{"compound": "Ta₈AlGaGe₂", "space_group": "No. 89", "method": "r2SCAN", "remark": "without LO-TO splitting", "highest optical phonon frequency at Γ [cm^-1]": 423}
{"compound": "hexagonal tungsten carbide", "space_group": "No. 187", "system": "+3% biaxial strain in the (11-20) plane", "method": "HSE06", "remark": "without LO-TO splitting", "highest optical phonon frequency at Γ [cm^-1]": 614}